We ran r2SCAN+U on the rubidium nickel fluoride Rb₂Ni₂F₉ (space group #221) and found that its highest magnetic moment on any atom is 1.66 Bohr magnetons, its saturation magnetic polarisation Js is 0.00 T and its energy change from FM to the most stable non-FM ordering is -4 meV per magnetic atom.
We ran PBEsol on the gold indium telluride AuInTe₂ (space group #72) and found that its mean atomic volume is 30.3 A^3/atom.
We ran r2SCAN+D4 on the silver sulfide Ag₂S₃ (space group #63) and found that its magnetic moment per atom is 0.00 μB/atom.
When Zn4FeGaO7 (space group P3m1) is calculated with r2SCAN+U, the E_f is -1.75 eV/atom.
We ran HSE06 on Lu17Al15O48 (space group R-3) and found that its magnetic moment per atom is 0.00 μB/atom.
We ran r2SCAN on the La-Co-Ni compound LaCoNi₄ (space group #191) and found that its magnetic moment per atom is 0.49 μB/atom.
When CuSe₆Cl₂ (space group #2) is calculated with r2SCAN+rVV10, the E_f is -0.24 eV/atom.
When YAgZn2Te4 (space group P3m1) is calculated with r2SCAN+rVV10, the calculated electronic band gap is 1.13 eV.
We ran PBE on EuRe4Si2 (space group Cmmm) and found that its magnetic moment per atom is 0.00 μB/atom.
When the potassium lead manganese sulfide K₂PbMnS₄ (space group #23) is calculated with r2SCAN, the mean atomic volume is 26.2 A^3/atom.
We ran r2SCAN on the Gd-Ru-Sn compound GdRu₄Sn₆ (space group #121) and found that its E_f is -0.33 eV/atom.
When the Mn-Ir-Pt compound Mn₄IrPt₃ (space group #139) is calculated with PBE, the E_f is -0.40 eV/atom.